First-principles data

Compound  Symmetry  Case  Theory  Remark  Result
the gas-phase dissociative ionization e⁻ + GeCl3(NH2) → GeCl3 + NH2⁺ + 2 e⁻  -  -  ωB97M-V//ωB97X-D3(BJ)  not checked against measurements  thermochemical threshold at 0 K 14.64 eV
pyridine on clean Ir(111)  -  molecularly adsorbed at 0.98 per nm²  r2SCAN+rVV10  -  E_def(surface) 0.43 eV; adsorbate contribution to the deformation energy 1.49 eV; adsorbate-surface interaction energy relative to the deformed fragments -4.14 eV; nonlocal correlation contribution to the adsorption energy (dispersion) -0.74 eV
amorphous InZnO_x (In/Zn = 2/1)  -  Zn atom (bonded to 4 O at 1.93 to 1.98 Å), sample 2, generated by quenching, no defect introduced  LAK on r2SCAN geometries  such values missed their lab check; a learned potential made the glass  ⁶⁷Zn quadrupolar coupling constant C_Q 12.3 MHz
W(CH3NCH2)/t-WSi2(112) (Si-terminated)  -  -  rev-vdW-DF2  this method missed its lab check  formation energy relative to W(s), CH4(g), NH3(g) and H2(g) 1.83 eV
decomposition of adsorbed SiH3N(C(CH3)(NCH3))(CH3) to adsorbed SiH2N(C(CH3)(NCH3))(CH3) and an adsorbed hydrogen atom on the silicon-terminated (111) surface of NiSi2  -  -  rev-vdW-DF2  not checked against measurements  ΔEr (each adsorbed species calculated separately) -0.80 eV
gaseous Ru(allyl)(CO)3  -  name: (allyl)tricarbonylruthenium  ωB97M-V//ωB97X-D3(BJ)  -  multiplicity of the electronic ground state 2
gas-phase ion-pair formation e⁻ + NiCpH → NiCp⁺ + H⁻ + e⁻  -  -  ωB97M-V//ωB97X-D3(BJ)  not checked against measurements  thermochemical threshold at 0 K 8.91 eV
rutile titania  P4_2/mnm, No. 136  hydrogen in an interstitial position, charge 0, spin 1/2, about C1 symmetry, nucleus: Ti with 6 O at 1.97 to 2.12 Å, with the most spin  DD-PBE0 on HSE06 geometries  -  ∫(ρ↑ − ρ↓) dV over the atom's Voronoi cell 0.616 electrons
hydroxylated monoclinic HfO2(-111), with 2.3 terminal OH and 2.3 bridging OH per nm²  -  reaction OH* + CF3COOH → O2CCF3* + H2O (surface group's replacement), 1.31 nm² cell  r2SCAN+rVV10  the saddle covers only a later part of the step; the saddle may be that of another motion  net Bader charge of the reacting H atom at the saddle point 0.67 e
OSG network (SiCOH) of composition Si22C22O33H66 with as many CH3 groups as silicon atoms  -  reaction Si-O + HCl → Si-Cl + H-O of one molecule with one Si-O bond, at one 1.64 Å bond picked for a low transition state, with the attacked Si bonded to O at 1.61, O at 1.64, O at 1.64 and C at 1.84 Å, and the leaving O to 2 Si at an angle of 127° to the bond  r2SCAN+rVV10  barely checked against measurements; the glass is a bond-switching model; probably about 0.2 eV too low, to judge by coupled cluster on molecules  saddle-point energy (isolated molecule + pristine glass taken as zero) 0.92 eV; ΔE‡ relative to the molecule's lowest minimum beside the bond 1.41 eV
amorphous InGaO_x (In/Ga = 1/2)  -  O atom (neighbours Ga at 1.88 Å (which has 5 O), Ga at 2.02 Å (6 O), In at 2.17 Å (6 O), In at 2.33 Å (6 O); 2.68 Å from the defect) at an O vacancy (charge +2; the missing O was bonded to 1 In and 2 Ga; nearest metals Ga at 2.1 Å, In at 2.1 Å, Ga at 2.2 Å, Ga at 2.6 Å and Ga at 3.4 Å)  HSE06 on r2SCAN geometries  such values missed their lab check; a learned potential made the glass; includes a lasting rearrangement of the glass  ¹⁷O QCC (C_Q) 0.49 MHz; ηQ 0.36
gas-phase dissociative ionization e⁻ + c-C4F8 → c-C4F7 + F⁺ + 2 e⁻  -  parent molecule: octafluorocyclobutane  PBE0-D3(BJ)//ωB97X-D3(BJ)  -  thermochemical threshold at 0 K 22.10 eV